| Formula | Space group | Functional | Result |
|---|---|---|---|
| Ga2S5 | C2/m | HSE06+D3(BJ) | bulk modulus B0 27 GPa |
| YLuGa2Te6 | Cm | PET-MAD-S 1.6+D3(BJ) (machine-learned potential) | Voigt–Reuss–Hill shear modulus 13.61 GPa; Young's modulus E in the Hill approximation 34.89 GPa; largest normal-mode wavenumber at the simulation cell's Brillouin-zone center 221.7 cm⁻¹; excess enthalpy over a mechanical mixture of Cmc21 LuGaTe3 and Cmc21 YGaTe3 0.202 meV/atom; Hill-averaged Poisson ratio 0.282 |